{"formula": "(101)-oriented alpha-cristobalite SiO2 with 4.9 Q3 Si-OH surface sites per nm²", "case": "band of the antisymmetric deformation of CH3 bonded to Hf (mixed with the bend of CH bonded to two C and Hf; 2 modes per cell) at the reacting site after the step O-H* + Hf(MeCp)2Me(OMe) → O-Hf(MeCp)Me(OMe)* + MeCpH, 1.6 nm² supercell", "xc": "r²SCAN+rVV10", "remark": "such values missed their lab check in r2SCAN+rVV10; the product may have lower forms", "lower end of the band's harmonic frequency range [1/cm]": 1414, "maximum harmonic wavenumber among the band's modes [1/cm]": 1420}